First-principles data

Th3Au3Pb4 (I-43d) | DFT-r2SCAN | magnetization M: 0.0 μB/atom